Rb₂CaH₄, slab model of the (001) surface, ca. 15 Å thick, outermost hydrogen exchanged for bromine by r2SCAN meta-GGA -> electron affinity χ 2.05 eV
Ca2NCl in R-3m, (11-20) surface, 7.2 Å film by GGA-PBE -> electron affinity χ 0.73 eV